Computed values

When Co<sub>2</sub>KSbCl<sub>8</sub> (R-3) is calculated with r2SCAN+U+rVV10, the convex hull distance ΔE<sub>hull</sub> is 91 meV/atom, the ρ is 2.99 g/cm³ and the DFT+SOC formation energy is -1.160 eV atom⁻¹. When indium tungsten oxide (In<sub>6</sub>WO<sub>12</sub>) (R-3) is calculated with r²SCAN, the single-crystal elastic constant C11 is 252 GPa, the single-crystal elastic constant C12 is 132 GPa, the single-crystal elastic constant C13 is 128 GPa, the single-crystal elastic constant C33 is 291 GPa, the single-crystal elastic constant C44 is 81.7 GPa and the single-crystal elastic constant C14 is -15.6 GPa.